First-principles data

We ran MACE-MPA-0 (machine-learned potential) on orthorhombic Ti3NbC3 (space group Cmcm, No. 63) and found that its bulk modulus is 243 GPa.
When LaInS2 (space group R-3m) (at 1 GPa) is calculated with hybrid DFT (HSE06), the theoretical VBM–CBM gap is 2.03 eV.
We ran WC on B19 MoRh (space group Pmma, No. 51) ([100] axis strained uniaxially by -1.2%) and found that its electronic DOS in a window of about ±0.2 eV centered on the Fermi energy is 0.812 states/eV per atom and its mean Fermi velocity ⟨vF⟩ is 4.922 10⁵ m/s.
We ran SOGGA on rhombohedral PtCu3Al3 (space group R3m, No. 160) and found that its theoretical VBM–CBM gap is 0.00 eV.
When PdSe6Br2 (space group P-1) is calculated with DFT-LDA (remark: doubtful: it relaxed to a cell whose proportions differ from the given one's by over 8%), the mean atomic volume is 23.8 Å3/atom.
We ran DFT (PBEsol) on cubic MoCr4Al (space group F-43m, No. 216) ([110] axis strained uniaxially by +1.5%) and found that its mean atomic volume is 12.6 Å3/atom.
When orthorhombic Pd6CoAl2 (space group Fmmm, No. 69) is calculated with DFT (PBEsol) (remark: not the ground state), the formation energy per atom is -0.51 eV/atom.
When rhombohedral Al2Mo5 (space group R-3m, No. 166) is calculated with MS0, the electronic DOS in a window of about ±0.2 eV centered on the Fermi energy is 0.823 states/eV per atom.